First-principles data

formula  symmetry  case  method  K0 [GPa]
TaRuFeIn  F-43m, cubic  -  N12  223
AgCuHgSnSe4  Ama2, orthorhombic  -  SevenNet-0 (machine-learned potential)  39
CoNiCu6  P4/mmm  -  PET-OMat-S (machine-learned potential)  154
LiTiCoSn  F-43m, cubic  with the lattice vectors of LiTiRhSn  PET-OMat-S (machine-learned potential)  82
Nb3B4  Immm, orthorhombic  -  DFT (PBEsol)  289
TaHfW2  Fm-3m  on the lattice of TaNbW2  DFT (PBEsol)  262
Fe5Pt3  I-4m2  -  MACE-MPA-0 (machine-learned potential)  185
Hf2TaSi2Ge  Cmmm, orthorhombic  -  DFT (PBEsol)  145